Calculated properties

crystal	symmetry	system	method	remark	result
a-SiO2 with a surface OH coverage of 4.1 per nm²	-	reaction O-H* + RuO4 → O-RuO3(OH)* at a full inhibitor layer of octylphosphonic acid (bound by OctPO3H2 + OH* → PC8H18O3* + H2O; 4.1 per nm²), less one molecule per cell,, 1.45 nm² cell	r²SCAN+rVV10	an unconfirmed saddle; one patch of a glass that a learned potential made; the reference layer relaxed to a lower form; the slab has a lower form	TS H···O distance, shorter reacting contact 1.09 Å; longer reacting H-O distance at the transition state 1.37 Å; d_TS(Ru–O), reacting atoms 2.24 Å
dissociative electron attachment to gas-phase ZrCl3(OAc) forming OAc⁻ and ZrCl3	-	-	r²SCAN-D4//ωB97X-D3(BJ)	not checked against measurements	reaction threshold energy from thermochemistry at 0 K 2.15 eV
rutile-phase TiO2	-	(110) film at -2% biaxial strain, space group Imma, the ideal rutile cell's axes a ≤ b, single domain at 0 K and fixed strain	r²SCAN+rVV10 with PBEsol's Born charges and ε∞	this method missed its lab check; the field probably drives it into or near another form; undoped rutile TiO2 comes out much too soft	large-signal ε_r (E ⊥ film plane, ±1 MV/cm) 328; P_ind normal to the film (E = 1 MV/cm) 28.95 μC/cm2; stored energy density at an out-of-plane field of 1 MV/cm 18.54 J/cm³
oxygen interstitial in melt-quenched amorphous InGaZnO4 (3 K/ps)	-	Fermi level at the conduction band minimum, against ½O2	HISS	a learned potential made the glass; not checked against measurements, and a related check on crystals missed	site-to-site standard deviation of the formation energy in charge state 0 0.25 eV; site-to-site standard deviation of the formation energy in charge state -2 0.33 eV
amorphous InGaZnO_x (In/Ga/Zn molar ratio 1/1/4)	-	O atom (bonded to 4 Zn; 2.95 Å from the defect) at an O vacancy holding one H (charge +1; as H on metal; the missing O was bonded to 1 Ga and 3 Zn; nearest metals Ga at 1.7 Å, Zn at 1.9 Å, Zn at 2.5 Å, Zn at 2.6 Å and Zn at 3.2 Å)	HSE06 on r²SCAN geometries	such values missed their lab check; a learned potential made the glass; includes a lasting rearrangement of the glass	¹⁷O quadrupole coupling C_Q (eQV_zz/h) -2.36 MHz
isolated Au adatom on TiN(111) with O adsorbed at full coverage on the would-be N sites of the next layer	-	unreacted with the surface	DFT-PBEsol	the same calculation in r2SCAN+rVV10 missed its lab check; rests on an intact structure that is metastable against reacting with the surface; an idealized termination	energy released on adsorbing a free atom from vacuum (positive if exothermic) 0.54 eV
amorphous InGaZnO_x (In/Ga/Zn molar ratio 4/2/3)	-	Ga atom (bonded to 5 O at 1.86 to 2.14 Å), defect-free, quenched sample 2	r²SCAN with semicore states	such values missed their lab check; a learned potential made the glass	⁷¹Ga QCC (C_Q) 32.4 MHz
bare AlN(10-10)	-	surface Al atom (bonded to 3 N, and to Cl of the adsorbate; 0.1 Å below the adsorbate-free surface's top heavy atom; one of 2 alike) beside intact adsorbed SiH2Cl2, coverage 1.08 per nm²	HSE06 ΔSCF on r²SCAN+rVV10 geometries	its lab check passed, but had no case like this; its calibration, in a metal, may not carry over; at best metastable, as a reacted form is lower	Al 2p3/2 core-electron binding energy (CEBE) from the adsorbate-free substrate's vacuum level on a scale anchored to one measured line 78.20 eV
L12 Pt3Lu	Pm-3m	-	PBEsol + Boltzmann transport with electron-phonon scattering	the same calculation in r2SCAN missed its lab check	phonon contribution to the electrical resistivity at 295 K 13.8 μΩ-cm; electron mean free path at 295 K, ρλ/ρ_ph 7.50 nm
polar orthorhombic HfO2	Pca2_1	Ti(Hf), net spin 0 μB at charge 0 and 1 μB at charge -1	DD-r²SCAN	such barriers missed their lab check, and real ones can be far lower	E_b,n (classical, CC diagram, q = 0 before capture) 0.68 eV; Marcus electron-capture barrier, q = 0 0.67 eV; ΔE_b for h⁺ capture (Marcus), initial charge state -1 1.83 eV
rutile TiO2 with 1 Al for Ti and 1 Ta for Ti in 8 formula units	-	lowest arrangement found, (110) film at +2% biaxial strain, space group P1	r²SCAN+rVV10	not checked against measurements; for one orientation of the dopants	O-projected weight of the valence band edge 0.99; Ti contribution to the conduction band minimum 0.93
reactant complex of the gas-phase ligand exchange ScCp3 + Al(CH3)3 → Sc(CH3)Cp2 + Al(CH3)2Cp	-	singlet	PBE0-D3(BJ)//ωB97X-D3(BJ)	not checked against measurements	enthalpy at 298 K with respect to the infinitely separated reactants -40.5 kJ mol⁻¹
ZnO (P63mc) at a doping level of 2.6×10²¹ cm⁻³ (6.25% substitution of Zn by Si)	-	periodic array of neutral dopants, at the undoped r2SCAN lattice, no spin-orbit coupling	TASK on r²SCAN geometries	the same calculation in HSE06 missed its lab check	theoretical energy gap change of the dopant-free host with an equal number of excess electrons in a homogeneous neutralizing background -0.279 eV; absorption-edge blueshift for the pristine host with as many added electrons and a uniform compensating background 2.518 eV; electron effective mass from the plasma frequency (undoped host in jellium, same n) 0.665 m_0; bare free-carrier plasmon energy of the impurity-free host with the same number of added electrons in jellium 3.31 eV
non-crystalline SiC hydrogenated to 42 at.% H (cell formula Si40C44H60)	-	one Xe atom, at one cell's bottleneck, centred 1.59 Å from the nearest atom of the undisturbed glass, closest contact Xe to H 2.15 Å	transition-state theory on r²SCAN+rVV10	not checked against measurements; the glass is a bond-switching model; uncertain by an order of magnitude or more; a real film may be far more permeable	log₁₀[P/(mol m⁻¹ s⁻¹ Pa⁻¹)] (that cell, dilute gas, 25 °C) -65.0; log₁₀[P/(mol m⁻¹ s⁻¹ Pa⁻¹)] (that cell, dilute gas, 200 °C) -46.4; log₁₀[P/(mol m⁻¹ s⁻¹ Pa⁻¹)] (that cell, dilute gas, 400 °C) -36.9
perovskite SrTiO3 with 2 Nb for Ti and 1 Sr vacancy in 8 formula units	-	lowest arrangement found, stress-free, space group P2, pseudocubic axes a ≤ b ≤ c	DFT-PBEsol	the same calculation in PBEsol on the r2SCAN+rVV10 structure missed its lab check	ion-clamped dielectric constant in the a direction 6.08; ε_∞ along b 6.12; ε^∞_cc 5.84
Si0.5Ge0.5(100)-(2×1), with one H on each dimer atom, after adsorbing 13.1 O per nm²	-	reaction O(g) → O(surface), 1.23 nm² cell	r²SCAN+rVV10	this method missed its lab check on metals; a rebuilt layer, which a real surface needn't reach; one random arrangement of the alloy	integral reaction energy at this coverage, averaged from zero coverage -6.70 eV
gaseous Ag(acac)	-	acac: acetylacetonato	PBE0-D3(BJ)	-	Ag-O internuclear separation (center-ligand) 2.173 Å; IAO partial charge of the central Ag atom 0.75 e; Q_Bader of the central Ag 0.70 e
(010) slab in vacuum with 10 cation layers cleaved from bulk θ-Al2O3 (space group C2/m)	-	indexed on a 11.8 × 2.9 × 5.6 Å cell, bare	PBEsol on r²SCAN+rVV10 geometries	not checked against measurements	specific surface energy (mean of both faces) 1.93 J/m2; energy relative to the bulk α (corundum, R-3c) phase 480.5 meV per cation; energy of the crystal that it was cut from relative to the bulk α (corundum, R-3c) phase 94.7 meV per cation; abs. face-to-face vacuum-level offset 0.00 eV
gaseous TaF5(NCMe)	-	name: (acetonitrile)pentafluorotantalum	PBE0-D3(BJ)//ωB97X-D3(BJ)	not checked against measurements	vertical ionization energy 12.86 eV; ionization energy (adiabatic, cation rearranged) 11.64 eV; EA_ad 1.26 eV; vertical detachment energy (VDE) of the anion 3.08 eV
a-Si3N4 slab terminated by NH2 (4.3 nm⁻²) and NH (4.3 nm⁻²)	-	reaction Ru(C6H6)(chd) → Ru(C6H6)* + chd (Ru(C6H6)(chd) = (benzene)(1,3-cyclohexadiene)ruthenium), 1.16 nm² cell, gas at 10 Pa	transition-state theory on optB88-vdW//r²SCAN+rVV10	r2SCAN+rVV10 missed its lab check on sticking probabilities; a lower path may exist; an upper limit; from a constrained structure, not a true saddle; its edge-sharing tetrahedra may be unusually reactive; one patch of a glass that a learned potential made; the slab has a lower form; with estimated vibrations	log10(r_net / s⁻¹) per site at 150 °C, competing reactions neglected -18.4; log10(r_net / s⁻¹) per site at 250 °C, competing reactions neglected -15.1; log10(r_net / s⁻¹) per site at 350 °C, competing reactions neglected -12.7; log10(r_net / s⁻¹) per site at 450 °C, competing reactions neglected -11.1
amorphous Ta2O5 with 4.7 OH per nm²	-	reaction O-H* + MoOF4 → O-MoOF3* + HF, 1.27 nm² cell, gas at 10 Pa	transition-state theory on rev-vdW-DF2//r²SCAN+rVV10	this method missed its lab check on sticking probabilities; a lower path may exist; a proton moves first, over the path's highest saddle; includes a surface proton's move; one patch of a glass that a learned potential made; the slab has a lower form; with estimated vibrations	log10(r_net / s⁻¹) per site at 150 °C, competing reactions neglected 4.3; log10(r_net / s⁻¹) per site at 250 °C, competing reactions neglected 4.2; log10(r_net / s⁻¹) per site at 350 °C, competing reactions neglected 4.2; log10(r_net / s⁻¹) per site at 450 °C, competing reactions neglected 4.1
Cu monomer on a monolayer of Pt strained pseudomorphically to Ru(0001)	-	-	r²SCAN+rVV10	not checked against measurements; the added element's arrangement is assumed	adatom migration barrier for hopping in the most favourable direction 0.141 eV
layered hexagonal AlN co-doped with 12.5 cat% Ca and 12.5 cat% Ti, held flat	-	stress-free, one quasi-random Al36Ca6Ti6N48 cell	r²SCAN+rVV10	-	volume/cation 21.33 Å³; axial ratio c/a 1.259
model ruthenium native oxide, disordered RuO2 on Ru(0001), OH density 3.8 per nm²	-	WF6 adsorbed, 1.57 nm² cell	r²SCAN+rVV10	not checked against measurements; includes a rearrangement of the surface; one patch of a glass that a learned potential made	molecular E_ads, negative for exothermic adsorption -1.34 eV
GaCl⁻ + H2O channel of dissociative attachment to GaCl(OH2) in the gas phase	-	-	B2GP-PLYP-D3(BJ)//ωB97X-D3(BJ)	not checked against measurements	reaction threshold energy from thermochemistry at 0 K 0.12 eV
gas-phase ion-pair formation e⁻ + n-C5H12 → nPr⁺ (rearranged) + C2H5⁻ + e⁻	-	parent molecule: pentane	PBE0-D3(BJ)//ωB97X-D3(BJ)	not checked against measurements	reaction threshold energy from thermochemistry at 0 K 11.16 eV
amorphous Al2O3 on monolayer WSe2	-	O atom (bonded to 1 H at 0.97 Å and 2 Al at 1.84 to 1.96 Å; 1.3 Å into the amorphous Al2O3 from the interface) in a stack	HSE06 ΔSCF on HSE06+D3(BJ) geometries	atoms' shifts narrowly missed their lab check; one small model of the interface	ΔE_B(O 1s) referenced to the average line position inside the a-Al2O3 layer 1.44 eV
gas-phase protolysis CoCp2 + HCl → CoCpCl + CpH	-	-	ωB97M-V//ωB97X-D3(BJ)	this method missed its lab check on activation energies; a lower saddle may exist	activation enthalpy ΔH‡ at 298 K for the doublet pathway from isolated reactants 101.1 kJ mol⁻¹
diamond cubic Si	Fd-3m	Zn(Si)-Sn(Si), charge -1, spin 1/2, about C3v symmetry, nucleus: Zn with 3 Si at 2.33 to 2.34 Å and 1 Sn at 2.66 Å, part of the defect, 2.66 Å from the atom with the most spin	DD-PBE0 on HSE06 geometries	the isotropic part lacks core polarization	a_iso(⁶⁷Zn) 11.5 MHz; ⁶⁷Zn dipolar hyperfine coupling T (A∥ = a_iso + 2T) 9.61 MHz
gaseous TeBr2	-	name: tellurium dibromide	CCSD(T)//ωB97X-D3(BJ)	not checked against measurements	vertical ionization energy 8.57 eV; adiabatic IP 8.58 eV; vertical EA 1.03 eV; EA_ad 2.68 eV; vertical detachment energy (VDE) of the anion 3.64 eV
O vacancy with added H and F near the a-HfO2/a-InGa3Zn2O8 interface	-	0.2 Å into the amorphous HfO2 from interface 1	DFT-HSE06	one site in one model; shallow levels aren't counted	equilibrium charge state over the entire bandgap of amorphous InGa3Zn2O8 2 e
the gas-phase dissociation SiH2(OSiH3)⁻ → SiH(OSiH3) + H⁻	-	-	ωB97M-V//ωB97X-D3(BJ)	not checked against measurements	E_diss at 0 K 3.10 eV